{"formula": "pristine Si₀.₅Ge₀.₅(100) in the p(2×2) asymmetric-dimer configuration", "case": "one impact of a neutral 50 eV Ar atom, incident along the normal, aimed at a point 0.1 Å from the highest Si atom, on a line that passes 0.10 Å from Si 0.9 Å below the top and 1.97 Å from Ge 3.1 Å below the top, slab at 0 K", "xc": "r²SCAN molecular dynamics", "remark": "one trajectory, not a mean", "closest approach of the projectile to any Ge atom [Å]": 2.24, "closest approach of the projectile to any Si atom [Å]": 1.33, "greatest recoil energy of any of the slab's Si atoms [eV]": 40.64, "greatest recoil energy of any of the slab's Ge atoms [eV]": 19.54}